{"compound": "(110)-oriented InBN2 surface", "space_group": "I-42d", "system": "7.9 Å slab", "method": "PBEsol", "surface energy γ [J/m2]": 1.34}
{"compound": "(100)-oriented V3Si2 surface", "space_group": "P4/mbm", "system": "9.5 Å slab", "method": "r2SCAN", "work function Φ [eV]": 4.51}
{"compound": "MgZr2As2", "space_group": "P4/mbm", "method": "SG4", "remark": "doubtful: it includes the strain energy of another functional's geometry", "ΔH_f [eV per atom]": -0.91}
{"compound": "Ni2AgTe3", "space_group": "P-3m1", "system": "substitutional I impurity at the Te site, 1 out of 18", "method": "r²SCAN+rVV10", "density of states within about 0.4 eV of the Fermi energy [states/eV per atom]": 0.260}
{"compound": "(101)-oriented FrCdP surface", "space_group": "P4/nmm", "system": "8.0 Å slab", "method": "PBEsol", "EA [eV]": 3.23}
{"compound": "Ba2GeTe4", "space_group": "P21/m", "method": "r2SCAN", "reciprocal of the direction-averaged inverse hole effective mass [m0]": 0.350, "shear modulus (VRH average) [GPa]": 10.45, "Young's modulus (Voigt–Reuss–Hill average) [GPa]": 27.33, "ν_H": 0.307, "speed of sound (longitudinal, polycrystalline) [km/s]": 2.679, "v_t (polycrystal) [km/s]": 1.413}
{"compound": "SrCu2O2", "space_group": "Fddd", "system": "substitutional Ga impurity at the Cu site, 1 out of 12", "experiment": "undoped SrCu2O2 (tetragonal, I41/amd): band gap 3.3 eV (direct)", "method": "mBEEF", "calculated max. energy gap near E_F [eV]": 1.344, "calculated gap between the highest occupied and lowest unoccupied levels [eV]": 1.344}
{"compound": "kingstonite (Rh3S4)", "space_group": "C2/m", "system": "neutral Rh-on-S antisite (site 2 of 4), simulation box of 42 atoms", "method": "r2SCAN", "mean outward relaxation of the nearest neighbours around the defect [Å]": 0.113, "maximum atomic displacement in the host lattice [Å]": 0.126}